high-temperature clinoenstatite (MgSiO3) (C2/c), -0.5% biaxial strain in the (010) plane | rigid-ion Morse (force field) | strain energy per atom: 0.389 meV atom⁻¹ | direction-averaged in-plane stress σ<sub>ip</sub> (positive for tension): -1.113 GPa